DFT results

monoclinic ZrO₂, Te_{O}, charge -1, spin 1/2, on the O site with 3 Zr at a mean 2.09 Å, about C1 symmetry, nucleus: Te with 4 Zr at 2.60 to 2.93 Å and 5 O at 2.71 to 2.99 Å, part of the defect, 2.6 Å from the atom with the most spin by r2SCAN on HSE06 geometries (remark: the isotropic part lacks core polarization; in a test radical the isotropic part was over 25% off the all-electron value) -> isotropic ¹²⁵Te hyperfine coupling a 59.5 MHz, anisotropic ¹²⁵Te hyperfine constant b (A∥ = a + 2b) 4.01 MHz
Si, S_{Si}-Te_{Si} associate, charge +1, spin 1/2, about Cs symmetry, nucleus: Te with 3 Si at 2.56 to 2.57 Å, part of the defect, 4.04 Å from the atom with the most spin by r2SCAN on HSE06 geometries (remark: probably depends on the cell's size; sensitive to the k-mesh; the isotropic part lacks core polarization; in a test radical the isotropic part was over 25% off the all-electron value) -> isotropic ¹²⁵Te hyperfine coupling a -687 MHz, anisotropic ¹²⁵Te hyperfine constant b (A∥ = a + 2b) -8.42 MHz
monoclinic HfO₂, Te_{O}, charge +1, spin 1/2, on the O site with 3 Hf at a mean 2.08 Å, about C1 symmetry, nucleus: Te with 2 O at 2.43 to 2.63 Å and 4 Hf at 2.58 to 2.93 Å, part of the defect and with the most spin by r2SCAN on HSE06 geometries (remark: this charge is never the stable one; the isotropic part lacks core polarization; in a test radical the isotropic part was over 25% off the all-electron value) -> isotropic ¹²⁵Te hyperfine coupling a 19.8 MHz, anisotropic ¹²⁵Te hyperfine constant b (A∥ = a + 2b) -715 MHz